Simulation summary

C8H6S2 (P21/c) was studied in rVV10, where its heat of formation equals -0.02 eV/atom.
Within DFT-HSE06, VMo3Se3Te5 (P3m1) (pressure: 6 GPa) is found to have a computed VBM–CBM gap of 0.00 eV.
Within DFT-r2SCAN, TaYN2O (Pmc2_1) is found to have a m_h* (harmonic average over directions) of 0.909 m_0.
Within DFT (LDA), TaMoCo5Ru intermetallic (P4/mmm) is found to have a density of states N(E) averaged over approximately E_F ± 0.2 eV of 0.983 states/eV per atom.